Simulation summary

formula, symmetry, case, method, "electron mobility (directional average, 300 K) [cm²/Vs]", electron mobility at 300 K averaged over directions in the strained plane [cm²/Vs], out-of-plane component of the electron mobility μn under in-plane strain (300 K) [cm²/Vs], isotropically averaged hole mobility (T = 300 K) [cm²/Vs], mean in-plane hole mobility at 300 K (plane of strain) [cm²/Vs], μp normal to the strained plane at 300 K [cm²/Vs]
InGaAl2N4, Amm2, -1% biaxial strain in the (001) plane, PBEsol on HSE06 bands+SOC, 1017, 1035, 982.9, 72.07, 86.11, 43.99
CaZrN2, R-3m, under biaxial strain of -0.5% in the (0001) plane, PBEsol on HSE06 bands+SOC, 337.5, 345.4, 321.7, 166.1, 198.6, 101.2